Relaxed structures from a DFT study of C at the coincidence interface of Ir(111) with N-terminated WC-type TaN(0001)

They can include metastable forms and reference structures, such as a clean host or a free molecule. Learned potentials proposed many of the starting structures, and made any amorphous part.

A periodic cell (CIr92N52Ta39), relaxed in r2SCAN with the first 42 atoms held:
184
Lattice="10.8748 0 0 -5.4374 9.4178 0 -0.4424 0.3898 22.8331" pbc="T T T"
Ta 2.518 2.429 19.241
Ta 5.437 3.144 19.211
Ta 8.373 3.817 19.227
Ta 0.431 4.548 19.25
Ta 3.359 5.335 19.235
Ta 6.307 6.026 19.199
Ta -1.634 6.714 19.235
Ta -3.7 8.926 19.242
Ta 7.546 0.942 19.285
Ta -0.363 1.655 19.287
Ta 1.271 7.481 19.29
Ta 4.24 8.224 19.278
Ta -0.823 9.672 19.267
N 5.052 4.891 20.339
N -2.933 5.482 20.339
N 4.171 2.059 20.404
N 7.041 2.669 20.366
N -0.926 3.288 20.415
N 2.119 4.188 20.413
N -0.013 6.172 20.416
N 3.01 7.044 20.401
N 6.004 7.678 20.366
N -2.02 8.349 20.378
N 9.274 0.473 20.512
N 1.413 1.151 20.454
N 0.789 9.212 20.477
Ir 5.238 0.463 22.201
Ir -0.283 5.341 22.249
Ir -0.427 0.524 22.306
Ir 2.227 0.54 22.324
Ir 7.886 0.484 22.339
Ir 3.841 2.701 22.312
Ir 6.597 2.845 22.31
Ir -1.568 2.986 22.341
Ir 2.414 5.045 22.276
Ir 5.122 5.132 22.324
Ir -3.023 5.276 22.327
Ir 3.671 7.456 22.255
Ir -4.503 7.576 22.338
Ir -1.763 7.695 22.265
Ir 1.035 7.58 22.386
Ir 1.052 2.857 22.463
Ir -1.23 8.752 1.641
Ir 0.131 1.694 1.717
Ir 2.876 1.655 1.71
Ir 5.614 1.657 1.657
Ir 8.327 1.709 1.677
Ir 1.501 4.046 1.71
Ir 4.232 3.995 1.664
Ir 6.946 4.041 1.655
Ir -1.212 4.089 1.685
Ir 2.851 6.349 1.664
Ir -2.589 6.411 1.672
Ir 0.121 6.412 1.677
Ir 5.547 6.363 1.672
Ir -3.978 8.741 1.701
Ir 1.515 8.749 1.679
Ir 4.214 8.729 1.684
Ir 1.51 0.901 3.913
Ir 4.242 0.889 3.878
Ir 6.951 0.89 3.883
Ir 9.655 0.906 3.909
Ir 2.876 3.232 3.894
Ir 5.591 3.236 3.883
Ir 0.147 3.264 3.913
Ir 8.3 3.258 3.884
Ir -1.211 5.615 3.91
Ir 1.519 5.587 3.91
Ir 4.219 5.584 3.892
Ir 6.934 5.6 3.885
Ir -2.555 7.971 3.892
Ir 0.168 7.963 3.91
Ir 2.874 7.95 3.88
Ir 5.571 7.95 3.897
Ir 0.166 0.121 6.092
Ir 2.892 0.134 6.114
Ir 5.61 0.107 6.125
Ir -1.201 2.478 6.136
Ir 1.512 2.483 6.143
Ir 4.228 2.478 6.139
Ir 6.951 2.462 6.119
Ir -2.567 4.826 6.112
Ir 0.165 4.82 6.145
Ir 5.6 4.811 6.105
Ir -3.904 7.183 6.075
Ir -1.186 7.174 6.103
Ir 1.522 7.153 6.122
Ir 4.242 7.16 6.106
Ir 2.877 9.512 6.115
Ir 2.851 4.801 6.158
Ir 0.14 1.71 8.323
Ir 8.267 1.659 8.337
Ir 4.277 4.032 8.319
Ir 6.961 4.032 8.321
Ir -1.247 4.087 8.338
Ir -2.488 6.449 8.314
Ir 5.661 6.367 8.294
Ir 4.26 8.727 8.297
Ir -3.899 8.779 8.279
Ir -1.153 8.773 8.319
Ir 2.888 1.722 8.385
Ir 5.596 1.674 8.383
Ir 2.916 6.336 8.359
Ir 0.222 6.368 8.352
Ir 1.542 8.659 8.365
Ir 1.721 4.107 9
Ir 1.426 0.912 10.449
Ir 5.686 7.938 10.442
Ir -2.49 8.102 10.429
Ir 6.87 0.607 10.548
Ir 9.565 0.79 10.492
Ir 4.242 0.996 10.513
Ir 7.907 3.065 10.544
Ir -0.248 3.208 10.505
Ir 4.523 5.485 10.489
Ir 7.169 5.636 10.498
Ir -0.985 5.923 10.524
Ir 3.009 7.778 10.479
C 1.579 3.893 10.913
N 2.038 4.069 12.134
N 4.161 1.912 12.258
N 7.093 2.686 12.304
N 4.962 4.79 12.264
N -0.031 6.263 12.259
N 2.864 7.06 12.3
N 0.858 9.211 12.282
N 9.249 0.49 12.425
N 1.285 1.186 12.397
N -0.748 3.344 12.432
N -2.986 5.541 12.352
N 5.834 7.791 12.415
N -2.158 8.393 12.37
Ta 5.408 3.123 13.441
Ta 3.313 5.321 13.429
Ta 1.205 7.485 13.442
Ta -0.852 9.638 13.447
Ta 7.513 0.974 13.489
Ta -0.409 1.684 13.536
Ta 2.544 2.39 13.494
Ta 8.37 3.841 13.484
Ta 0.403 4.624 13.513
Ta 6.212 6.016 13.461
Ta -1.681 6.719 13.479
Ta 4.146 8.183 13.52
Ta -3.756 8.933 13.545
N 4.181 1.915 14.95
N 2.096 4.109 14.918
N 5.009 4.827 14.932
N 9.192 0.471 15.008
N 1.266 1.198 15
N 7.107 2.639 14.96
N -0.835 3.365 15.003
N -2.93 5.522 14.96
N -0.009 6.267 14.964
N 2.917 6.992 14.961
N 5.845 7.71 14.989
N -2.086 8.433 14.981
N 0.829 9.166 14.958
Ta 5.438 3.126 16.339
Ta 3.344 5.307 16.341
Ta 6.275 6.023 16.347
Ta 7.531 0.95 16.384
Ta -0.409 1.675 16.404
Ta 2.519 2.409 16.363
Ta 8.369 3.843 16.365
Ta 0.424 4.577 16.368
Ta -1.666 6.747 16.361
Ta 1.257 7.477 16.367
Ta 4.183 8.198 16.387
Ta -3.752 8.922 16.383
Ta -0.828 9.648 16.364
N 5.016 4.826 17.728
N -2.913 5.535 17.738
N 9.223 0.465 17.813
N 1.282 1.201 17.78
N 4.193 1.929 17.76
N 7.114 2.625 17.758
N -0.825 3.357 17.775
N 2.095 4.105 17.756
N 0.017 6.267 17.776
N 2.924 6.997 17.774
N 5.873 7.718 17.761
N -2.059 8.446 17.763
N 0.848 9.165 17.804

A periodic cell (CIr93N52Ta39), relaxed in r2SCAN with the first 42 atoms held:
185
Lattice="10.8748 0 0 -5.4374 9.4178 0 -0.4424 0.3898 22.8331" pbc="T T T"
Ta 2.518 2.429 19.241
Ta 5.437 3.144 19.211
Ta 8.373 3.817 19.227
Ta 0.431 4.548 19.25
Ta 3.359 5.335 19.235
Ta 6.307 6.026 19.199
Ta -1.634 6.714 19.235
Ta -3.7 8.926 19.242
Ta 7.546 0.942 19.285
Ta -0.363 1.655 19.287
Ta 1.271 7.481 19.29
Ta 4.24 8.224 19.278
Ta -0.823 9.672 19.267
N 5.052 4.891 20.339
N -2.933 5.482 20.339
N 4.171 2.059 20.404
N 7.041 2.669 20.366
N -0.926 3.288 20.415
N 2.119 4.188 20.413
N -0.013 6.172 20.416
N 3.01 7.044 20.401
N 6.004 7.678 20.366
N -2.02 8.349 20.378
N 9.274 0.473 20.512
N 1.413 1.151 20.454
N 0.789 9.212 20.477
Ir 5.238 0.463 22.201
Ir -0.283 5.341 22.249
Ir -0.427 0.524 22.306
Ir 2.227 0.54 22.324
Ir 7.886 0.484 22.339
Ir 3.841 2.701 22.312
Ir 6.597 2.845 22.31
Ir -1.568 2.986 22.341
Ir 2.414 5.045 22.276
Ir 5.122 5.132 22.324
Ir -3.023 5.276 22.327
Ir 3.671 7.456 22.255
Ir -4.503 7.576 22.338
Ir -1.763 7.695 22.265
Ir 1.035 7.58 22.386
Ir 1.052 2.857 22.463
Ir 6.937 4.043 1.647
Ir -1.244 8.756 1.639
Ir 0.123 1.698 1.71
Ir 2.863 1.655 1.703
Ir 5.606 1.66 1.655
Ir 8.316 1.712 1.674
Ir 4.223 3.996 1.661
Ir -1.229 4.096 1.678
Ir 1.486 4.05 1.694
Ir -2.611 6.418 1.66
Ir 0.105 6.42 1.674
Ir 2.839 6.351 1.658
Ir 5.537 6.367 1.659
Ir -3.998 8.737 1.683
Ir 4.204 8.733 1.679
Ir 1.503 8.753 1.673
Ir 1.49 0.906 3.907
Ir 4.223 0.892 3.869
Ir 6.934 0.896 3.877
Ir 9.642 0.911 3.887
Ir 2.855 3.238 3.866
Ir 5.572 3.244 3.875
Ir 0.123 3.282 3.881
Ir 8.275 3.265 3.882
Ir -1.246 5.633 3.895
Ir 1.498 5.601 3.891
Ir 4.205 5.591 3.877
Ir 6.915 5.612 3.877
Ir -2.583 7.974 3.884
Ir 0.143 7.973 3.897
Ir 2.861 7.959 3.864
Ir 5.555 7.955 3.892
Ir 0.14 0.128 6.09
Ir 2.863 0.132 6.104
Ir 5.589 0.12 6.118
Ir 8.301 0.113 6.093
Ir -1.228 2.494 6.081
Ir 1.476 2.488 6.1
Ir 4.202 2.481 6.099
Ir 6.928 2.484 6.101
Ir -2.596 4.84 6.113
Ir 0.124 4.843 6.102
Ir 2.841 4.819 6.105
Ir 5.57 4.814 6.104
Ir -3.94 7.19 6.093
Ir -1.226 7.203 6.113
Ir 1.492 7.162 6.079
Ir 4.218 7.165 6.091
Ir 1.612 8.617 8.245
Ir 8.268 1.641 8.309
Ir 0.057 1.717 8.301
Ir 2.81 1.732 8.306
Ir 4.182 4.008 8.323
Ir -1.275 4.103 8.341
Ir 1.429 4.064 8.331
Ir 6.917 4.07 8.31
Ir 2.867 6.32 8.348
Ir 5.593 6.349 8.319
Ir 0.154 6.401 8.313
Ir -2.536 6.456 8.334
Ir 4.251 8.705 8.299
Ir -3.921 8.77 8.291
Ir 5.552 1.713 8.385
Ir -1.158 8.802 8.358
C 6.942 1.609 9.86
Ir 1.38 0.968 10.447
Ir 9.611 0.799 10.481
Ir 4 1.158 10.549
Ir -0.118 3.288 10.488
Ir 2.611 3.395 10.509
Ir 4.417 5.388 10.511
Ir 7.113 5.652 10.526
Ir -1.001 5.907 10.515
Ir 2.987 7.745 10.482
Ir 5.635 7.921 10.451
Ir -2.536 8.091 10.455
Ir 0.771 9.366 10.48
Ir 7.98 3.093 10.569
N 4.225 1.929 12.34
N 7.153 2.663 12.341
N 2.135 4.054 12.314
N 5.021 4.787 12.303
N -2.952 5.531 12.346
N -0.019 6.245 12.254
N 2.894 7.058 12.328
N 9.19 0.497 12.401
N 1.282 1.155 12.425
N -0.746 3.311 12.371
N 5.845 7.766 12.418
N -2.153 8.387 12.383
N 0.924 9.186 12.399
Ta 3.359 5.325 13.447
Ta -0.403 1.666 13.54
Ta 2.551 2.396 13.501
Ta 5.472 3.121 13.483
Ta 8.397 3.834 13.494
Ta 0.457 4.58 13.452
Ta 6.26 6.005 13.478
Ta -1.652 6.711 13.477
Ta 1.227 7.448 13.48
Ta 4.176 8.204 13.522
Ta -0.823 9.624 13.472
Ta 7.543 0.981 13.561
Ta -3.753 8.912 13.552
N 9.217 0.467 15.017
N 1.281 1.193 15.01
N 4.2 1.911 14.972
N 7.131 2.646 14.99
N -0.81 3.35 14.989
N 2.118 4.1 14.954
N 5.036 4.824 14.953
N -2.904 5.523 14.966
N 0.018 6.247 14.96
N 2.935 6.993 14.973
N 5.865 7.709 14.998
N -2.063 8.43 14.985
N 0.842 9.152 14.99
Ta 7.546 0.948 16.402
Ta -0.393 1.672 16.404
Ta 2.531 2.405 16.375
Ta 5.453 3.125 16.356
Ta 8.389 3.841 16.37
Ta 0.439 4.569 16.362
Ta 3.36 5.303 16.354
Ta 6.293 6.022 16.355
Ta -1.648 6.741 16.362
Ta 1.27 7.47 16.379
Ta 4.199 8.195 16.393
Ta -3.738 8.919 16.388
Ta -0.815 9.643 16.377
N 5.027 4.826 17.735
N -2.901 5.534 17.741
N 9.232 0.463 17.818
N 1.288 1.197 17.783
N 4.2 1.926 17.767
N 7.126 2.626 17.765
N -0.813 3.355 17.774
N 2.1 4.104 17.759
N 0.025 6.259 17.776
N 2.934 6.997 17.779
N 5.883 7.717 17.763
N -2.051 8.442 17.766
N 0.856 9.161 17.811

A periodic cell (CIr92N52Ta39), relaxed in r2SCAN with the first 42 atoms held:
184
Lattice="10.8748 0 0 -5.4374 9.4178 0 -0.4424 0.3898 22.8331" pbc="T T T"
Ta 2.518 2.429 19.241
Ta 5.437 3.144 19.211
Ta 8.373 3.817 19.227
Ta 0.431 4.548 19.25
Ta 3.359 5.335 19.235
Ta 6.307 6.026 19.199
Ta -1.634 6.714 19.235
Ta -3.7 8.926 19.242
Ta 7.546 0.942 19.285
Ta -0.363 1.655 19.287
Ta 1.271 7.481 19.29
Ta 4.24 8.224 19.278
Ta -0.823 9.672 19.267
N 5.052 4.891 20.339
N -2.933 5.482 20.339
N 4.171 2.059 20.404
N 7.041 2.669 20.366
N -0.926 3.288 20.415
N 2.119 4.188 20.413
N -0.013 6.172 20.416
N 3.01 7.044 20.401
N 6.004 7.678 20.366
N -2.02 8.349 20.378
N 9.274 0.473 20.512
N 1.413 1.151 20.454
N 0.789 9.212 20.477
Ir 5.238 0.463 22.201
Ir -0.283 5.341 22.249
Ir -0.427 0.524 22.306
Ir 2.227 0.54 22.324
Ir 7.886 0.484 22.339
Ir 3.841 2.701 22.312
Ir 6.597 2.845 22.31
Ir -1.568 2.986 22.341
Ir 2.414 5.045 22.276
Ir 5.122 5.132 22.324
Ir -3.023 5.276 22.327
Ir 3.671 7.456 22.255
Ir -4.503 7.576 22.338
Ir -1.763 7.695 22.265
Ir 1.035 7.58 22.386
Ir 1.052 2.857 22.463
Ir -1.24 8.756 1.643
Ir 0.124 1.697 1.721
Ir 2.866 1.656 1.712
Ir 5.608 1.662 1.659
Ir 8.321 1.71 1.677
Ir 4.224 4.002 1.669
Ir 6.94 4.044 1.655
Ir -1.22 4.091 1.685
Ir 1.492 4.053 1.703
Ir -2.605 6.417 1.666
Ir 0.113 6.416 1.679
Ir 2.845 6.352 1.668
Ir 5.547 6.364 1.67
Ir -3.995 8.735 1.691
Ir 4.207 8.733 1.692
Ir 1.508 8.752 1.679
Ir 1.497 0.907 3.916
Ir 4.229 0.892 3.878
Ir 6.937 0.899 3.883
Ir 9.641 0.913 3.912
Ir 2.865 3.237 3.88
Ir 5.582 3.244 3.882
Ir 0.129 3.273 3.912
Ir 8.29 3.261 3.883
Ir -1.228 5.624 3.898
Ir 1.499 5.598 3.911
Ir 4.206 5.592 3.901
Ir 6.934 5.604 3.897
Ir -2.573 7.971 3.887
Ir 0.15 7.971 3.909
Ir 2.856 7.962 3.881
Ir 5.558 7.964 3.913
Ir 0.138 0.126 6.105
Ir 2.869 0.124 6.106
Ir 5.591 0.112 6.126
Ir 8.294 0.105 6.121
Ir -1.221 2.49 6.141
Ir 1.498 2.485 6.125
Ir 4.226 2.472 6.121
Ir 6.941 2.48 6.126
Ir -2.58 4.838 6.116
Ir 2.848 4.822 6.133
Ir 5.574 4.817 6.109
Ir -3.938 7.186 6.093
Ir -1.219 7.183 6.115
Ir 1.496 7.176 6.122
Ir 4.214 7.166 6.099
Ir 0.133 4.827 6.156
Ir 0.112 1.708 8.321
Ir 2.853 1.719 8.341
Ir 8.273 1.673 8.317
Ir 6.926 4.067 8.297
Ir -2.537 6.442 8.329
Ir 0.158 6.391 8.348
Ir 5.595 6.364 8.321
Ir 4.234 8.721 8.301
Ir -3.93 8.776 8.296
Ir -1.171 8.789 8.32
Ir 5.611 1.68 8.361
Ir 1.488 4.046 8.356
Ir 4.216 4.008 8.359
Ir 2.853 6.348 8.358
Ir 1.524 8.672 8.387
Ir -1.211 4.078 8.459
Ir 5.635 7.95 10.448
Ir -2.516 8.105 10.434
Ir 1.456 0.941 10.451
Ir 9.635 0.872 10.494
Ir 4.22 1.07 10.498
Ir 7.876 3.116 10.524
Ir 2.712 3.321 10.504
Ir 4.402 5.431 10.521
Ir 7.105 5.649 10.512
Ir -1.043 5.996 10.541
Ir 2.984 7.791 10.477
Ir 6.849 0.614 10.572
C -1.201 2.753 11.128
N -0.752 3.276 12.238
N 2.073 4.053 12.239
N -0.017 6.221 12.219
N 4.238 1.912 12.296
N 7.083 2.653 12.321
N 5.001 4.812 12.304
N -2.96 5.535 12.338
N 2.903 7.08 12.315
N 0.878 9.195 12.295
N 9.275 0.504 12.439
N 1.245 1.182 12.399
N 5.841 7.769 12.415
N -2.149 8.394 12.368
Ta 0.449 4.573 13.439
Ta 3.32 5.316 13.429
Ta 1.218 7.457 13.439
Ta 7.533 0.965 13.494
Ta 2.552 2.406 13.457
Ta 5.444 3.136 13.481
Ta 8.358 3.845 13.495
Ta 6.254 6.01 13.475
Ta -1.654 6.713 13.463
Ta 4.173 8.198 13.528
Ta -3.749 8.924 13.536
Ta -0.828 9.628 13.453
Ta -0.381 1.661 13.59
N 2.113 4.103 14.932
N 0.02 6.256 14.937
N 9.209 0.463 15.018
N 1.283 1.191 15.005
N 4.196 1.917 14.956
N 7.121 2.638 14.967
N -0.819 3.364 14.958
N 5.026 4.826 14.952
N -2.913 5.516 14.956
N 2.927 6.99 14.963
N 5.864 7.71 14.995
N -2.071 8.429 14.975
N 0.835 9.159 14.957
Ta 0.434 4.573 16.347
Ta 3.354 5.304 16.347
Ta 7.542 0.946 16.389
Ta -0.397 1.675 16.406
Ta 2.528 2.406 16.364
Ta 5.447 3.126 16.35
Ta 8.385 3.841 16.361
Ta 6.287 6.021 16.352
Ta -1.65 6.741 16.355
Ta 1.267 7.471 16.364
Ta 4.193 8.194 16.392
Ta -3.739 8.919 16.383
Ta -0.82 9.645 16.364
N 5.023 4.826 17.733
N -2.903 5.533 17.737
N 9.229 0.464 17.816
N 1.288 1.198 17.781
N 4.197 1.925 17.762
N 7.125 2.624 17.76
N -0.816 3.359 17.77
N 2.095 4.104 17.753
N 0.024 6.259 17.77
N 2.929 6.997 17.776
N 5.881 7.717 17.762
N -2.052 8.442 17.761
N 0.853 9.162 17.803

A periodic cell (CIr92N52Ta39), relaxed in r2SCAN with the first 42 atoms held:
184
Lattice="10.8748 0 0 -5.4374 9.4178 0 -0.4424 0.3898 22.8331" pbc="T T T"
Ta 2.518 2.429 19.241
Ta 5.437 3.144 19.211
Ta 8.373 3.817 19.227
Ta 0.431 4.548 19.25
Ta 3.359 5.335 19.235
Ta 6.307 6.026 19.199
Ta -1.634 6.714 19.235
Ta -3.7 8.926 19.242
Ta 7.546 0.942 19.285
Ta -0.363 1.655 19.287
Ta 1.271 7.481 19.29
Ta 4.24 8.224 19.278
Ta -0.823 9.672 19.267
N 5.052 4.891 20.339
N -2.933 5.482 20.339
N 4.171 2.059 20.404
N 7.041 2.669 20.366
N -0.926 3.288 20.415
N 2.119 4.188 20.413
N -0.013 6.172 20.416
N 3.01 7.044 20.401
N 6.004 7.678 20.366
N -2.02 8.349 20.378
N 9.274 0.473 20.512
N 1.413 1.151 20.454
N 0.789 9.212 20.477
Ir 5.238 0.463 22.201
Ir -0.283 5.341 22.249
Ir -0.427 0.524 22.306
Ir 2.227 0.54 22.324
Ir 7.886 0.484 22.339
Ir 3.841 2.701 22.312
Ir 6.597 2.845 22.31
Ir -1.568 2.986 22.341
Ir 2.414 5.045 22.276
Ir 5.122 5.132 22.324
Ir -3.023 5.276 22.327
Ir 3.671 7.456 22.255
Ir -4.503 7.576 22.338
Ir -1.763 7.695 22.265
Ir 1.035 7.58 22.386
Ir 1.052 2.857 22.463
Ir -1.254 8.746 1.641
Ir 2.855 1.645 1.71
Ir 5.599 1.649 1.656
Ir 0.112 1.686 1.72
Ir 8.309 1.697 1.672
Ir 1.48 4.042 1.7
Ir 4.215 3.986 1.663
Ir 6.933 4.032 1.651
Ir -1.233 4.081 1.681
Ir 2.833 6.343 1.665
Ir -2.616 6.407 1.662
Ir 0.099 6.407 1.677
Ir 5.53 6.358 1.664
Ir -4.005 8.724 1.69
Ir 1.496 8.741 1.682
Ir 4.192 8.718 1.685
Ir 1.478 0.887 3.91
Ir 4.21 0.877 3.874
Ir 6.916 0.881 3.887
Ir 9.622 0.891 3.908
Ir 2.845 3.219 3.881
Ir 5.56 3.227 3.881
Ir 8.263 3.242 3.882
Ir 0.112 3.252 3.892
Ir -1.256 5.601 3.9
Ir 1.482 5.58 3.904
Ir 4.189 5.57 3.886
Ir 6.901 5.586 3.876
Ir 2.834 7.935 3.888
Ir 5.54 7.929 3.9
Ir -2.597 7.95 3.887
Ir 0.128 7.954 3.902
Ir -1.255 2.443 6.101
Ir 1.463 2.453 6.121
Ir 4.194 2.451 6.119
Ir 6.91 2.45 6.118
Ir -2.61 4.807 6.124
Ir 0.098 4.804 6.111
Ir 2.814 4.798 6.128
Ir 5.544 4.788 6.114
Ir 4.189 7.138 6.101
Ir -3.96 7.159 6.102
Ir -1.249 7.163 6.083
Ir 1.469 7.152 6.12
Ir -5.323 9.504 6.089
Ir -2.606 9.512 6.101
Ir 0.123 9.506 6.124
Ir 2.834 9.493 6.115
Ir 8.219 1.64 8.331
Ir 0.063 1.655 8.305
Ir 2.828 1.682 8.331
Ir -1.295 3.999 8.335
Ir 4.162 3.985 8.343
Ir -2.614 6.34 8.33
Ir 5.574 6.326 8.335
Ir 4.199 8.672 8.304
Ir -3.975 8.756 8.296
Ir -1.189 8.81 8.315
Ir 5.57 1.67 8.364
Ir 1.39 4.027 8.367
Ir 6.879 4.004 8.351
Ir 0.146 6.347 8.36
Ir 2.814 6.309 8.363
Ir 1.521 8.665 8.369
C -1.142 7.152 9.528
Ir 9.565 0.789 10.47
Ir 1.418 0.939 10.453
Ir 4.199 1.134 10.517
Ir 7.997 3.103 10.53
Ir -0.136 3.179 10.475
Ir 2.636 3.334 10.529
Ir 4.363 5.401 10.512
Ir 7.034 5.605 10.543
Ir 2.96 7.77 10.482
Ir 5.626 7.911 10.455
Ir -2.536 8.068 10.505
Ir 6.861 0.64 10.558
N 4.263 1.942 12.314
N 7.154 2.701 12.293
N 2.163 4.083 12.306
N 5.032 4.825 12.296
N -2.929 5.569 12.312
N 2.945 7.118 12.339
N 0.911 9.239 12.304
N 9.288 0.533 12.419
N 1.311 1.186 12.422
N -0.693 3.364 12.354
N 0.044 6.3 12.38
N 5.858 7.769 12.422
N -2.115 8.414 12.389
Ta 0.478 4.647 13.439
Ta -1.601 6.731 13.45
Ta 1.25 7.498 13.446
Ta 4.643 0.244 13.465
Ta 7.562 1.012 13.488
Ta -0.371 1.71 13.545
Ta 2.587 2.429 13.482
Ta 5.484 3.158 13.478
Ta 8.425 3.872 13.458
Ta 3.378 5.35 13.453
Ta 6.291 6.025 13.471
Ta 4.213 8.23 13.538
Ta -3.724 8.947 13.541
N -2.883 5.54 14.949
N 9.229 0.495 15.008
N 1.298 1.218 15.003
N 4.219 1.939 14.962
N 7.148 2.659 14.96
N -0.8 3.382 14.98
N 2.136 4.127 14.953
N 5.052 4.841 14.951
N 0.037 6.281 15.004
N 2.958 7.016 14.976
N 5.887 7.73 14.995
N -2.05 8.46 14.983
N 0.857 9.185 14.965
Ta 5.468 3.141 16.35
Ta 7.558 0.964 16.386
Ta -0.383 1.692 16.401
Ta 2.543 2.424 16.37
Ta 8.4 3.857 16.356
Ta 0.451 4.589 16.365
Ta 3.374 5.321 16.355
Ta 6.308 6.036 16.351
Ta -1.637 6.761 16.359
Ta 1.285 7.49 16.378
Ta 4.212 8.213 16.393
Ta -3.725 8.938 16.385
Ta -0.803 9.663 16.37
N 5.038 4.835 17.734
N -2.893 5.543 17.736
N 9.238 0.475 17.814
N 1.296 1.208 17.781
N 4.208 1.936 17.764
N 7.135 2.635 17.758
N -0.81 3.366 17.772
N 2.109 4.114 17.759
N 0.033 6.272 17.779
N 2.943 7.009 17.781
N 5.892 7.726 17.763
N -2.043 8.453 17.764
N 0.864 9.175 17.806

A periodic cell (CIr93N52Ta39), relaxed in r2SCAN with the first 42 atoms held:
185
Lattice="10.8748 0 0 -5.4374 9.4178 0 -0.4424 0.3898 22.8331" pbc="T T T"
Ta 2.518 2.429 19.241
Ta 5.437 3.144 19.211
Ta 8.373 3.817 19.227
Ta 0.431 4.548 19.25
Ta 3.359 5.335 19.235
Ta 6.307 6.026 19.199
Ta -1.634 6.714 19.235
Ta -3.7 8.926 19.242
Ta 7.546 0.942 19.285
Ta -0.363 1.655 19.287
Ta 1.271 7.481 19.29
Ta 4.24 8.224 19.278
Ta -0.823 9.672 19.267
N 5.052 4.891 20.339
N -2.933 5.482 20.339
N 4.171 2.059 20.404
N 7.041 2.669 20.366
N -0.926 3.288 20.415
N 2.119 4.188 20.413
N -0.013 6.172 20.416
N 3.01 7.044 20.401
N 6.004 7.678 20.366
N -2.02 8.349 20.378
N 9.274 0.473 20.512
N 1.413 1.151 20.454
N 0.789 9.212 20.477
Ir 5.238 0.463 22.201
Ir -0.283 5.341 22.249
Ir -0.427 0.524 22.306
Ir 2.227 0.54 22.324
Ir 7.886 0.484 22.339
Ir 3.841 2.701 22.312
Ir 6.597 2.845 22.31
Ir -1.568 2.986 22.341
Ir 2.414 5.045 22.276
Ir 5.122 5.132 22.324
Ir -3.023 5.276 22.327
Ir 3.671 7.456 22.255
Ir -4.503 7.576 22.338
Ir -1.763 7.695 22.265
Ir 1.035 7.58 22.386
Ir 1.052 2.857 22.463
Ir 6.938 4.04 1.649
Ir -1.244 8.752 1.641
Ir 0.12 1.692 1.716
Ir 2.862 1.65 1.707
Ir 5.604 1.655 1.654
Ir 8.316 1.704 1.673
Ir 1.487 4.047 1.698
Ir 4.222 3.992 1.661
Ir -1.226 4.088 1.679
Ir 2.841 6.348 1.658
Ir -2.609 6.414 1.661
Ir 0.108 6.413 1.675
Ir 5.536 6.365 1.654
Ir -3.998 8.733 1.685
Ir 1.503 8.747 1.674
Ir 4.202 8.727 1.679
Ir 1.492 0.897 3.91
Ir 4.223 0.885 3.873
Ir 6.929 0.892 3.878
Ir 9.635 0.895 3.892
Ir 2.859 3.228 3.875
Ir 5.572 3.237 3.875
Ir 0.124 3.266 3.893
Ir 8.277 3.253 3.872
Ir -1.241 5.619 3.892
Ir 1.5 5.592 3.89
Ir 4.203 5.583 3.875
Ir 6.916 5.6 3.874
Ir 5.553 7.943 3.892
Ir -2.582 7.963 3.882
Ir 0.14 7.966 3.903
Ir 2.851 7.951 3.873
Ir 0.13 0.112 6.085
Ir 2.86 0.112 6.101
Ir -1.242 2.446 6.086
Ir 1.488 2.465 6.116
Ir 4.213 2.46 6.116
Ir 6.922 2.467 6.117
Ir -2.6 4.827 6.106
Ir 0.134 4.822 6.101
Ir 2.839 4.814 6.113
Ir 5.557 4.811 6.095
Ir -3.946 7.176 6.085
Ir -1.224 7.179 6.106
Ir 1.495 7.165 6.101
Ir 4.207 7.162 6.092
Ir 0.145 9.521 6.121
Ir 2.847 9.511 6.104
Ir -1.268 4.049 8.229
Ir 8.232 1.645 8.335
Ir 0.09 1.676 8.302
Ir 2.853 1.698 8.329
Ir 1.474 4.047 8.331
Ir 4.192 3.999 8.338
Ir 6.878 4.037 8.299
Ir 2.846 6.332 8.349
Ir 0.159 6.405 8.31
Ir 5.582 6.352 8.312
Ir -2.552 6.456 8.319
Ir 4.222 8.709 8.293
Ir -3.937 8.772 8.29
Ir -1.182 8.774 8.327
Ir 5.589 1.668 8.36
Ir 1.509 8.662 8.355
C -1.6 4.31 10.189
Ir 5.634 7.929 10.447
Ir -2.532 8.129 10.442
Ir 9.575 0.808 10.465
Ir 1.427 0.928 10.461
Ir 4.216 1.08 10.508
Ir 0.006 3.222 10.502
Ir 2.687 3.323 10.526
Ir 4.404 5.41 10.511
Ir 7.06 5.687 10.54
Ir 2.989 7.776 10.476
Ir 6.827 0.562 10.559
Ir 7.8 3.103 10.558
Ir -0.981 6.074 10.588
N 4.252 1.922 12.307
N 7.105 2.66 12.332
N 2.152 4.061 12.307
N 5.012 4.816 12.31
N 0.024 6.283 12.292
N 2.904 7.085 12.323
N 0.886 9.198 12.31
N 9.28 0.518 12.416
N 1.302 1.164 12.425
N -0.671 3.293 12.402
N -2.975 5.567 12.365
N 5.842 7.783 12.42
N -2.131 8.402 12.376
Ta 7.543 0.977 13.502
Ta 2.573 2.41 13.48
Ta 5.456 3.142 13.494
Ta 8.403 3.856 13.477
Ta 0.46 4.614 13.467
Ta 3.353 5.337 13.451
Ta 6.254 6.025 13.489
Ta -1.646 6.726 13.493
Ta 1.247 7.498 13.473
Ta 4.176 8.212 13.531
Ta -3.735 8.918 13.546
Ta -0.813 9.641 13.462
Ta -0.383 1.68 13.561
N 9.21 0.477 15.016
N 1.287 1.201 15.011
N 4.205 1.924 14.965
N 7.133 2.648 14.969
N -0.819 3.37 14.992
N 2.12 4.11 14.953
N 5.033 4.835 14.958
N -2.9 5.525 14.967
N 0.023 6.265 14.969
N 2.938 7.005 14.975
N 5.87 7.719 15
N -2.065 8.436 14.984
N 0.845 9.173 14.971
Ta 7.547 0.954 16.391
Ta -0.393 1.68 16.407
Ta 2.533 2.412 16.372
Ta 5.456 3.132 16.355
Ta 8.389 3.847 16.365
Ta 0.44 4.578 16.365
Ta 3.361 5.311 16.356
Ta 6.295 6.028 16.358
Ta -1.645 6.749 16.366
Ta 1.273 7.48 16.377
Ta 4.199 8.203 16.394
Ta -3.736 8.927 16.388
Ta -0.814 9.652 16.372
N 5.028 4.83 17.736
N -2.9 5.536 17.741
N 9.232 0.468 17.816
N 1.291 1.201 17.783
N 4.201 1.929 17.765
N 7.128 2.628 17.762
N -0.814 3.36 17.775
N 2.102 4.107 17.759
N 0.028 6.266 17.778
N 2.935 7.002 17.78
N 5.884 7.722 17.764
N -2.049 8.448 17.766
N 0.857 9.168 17.807
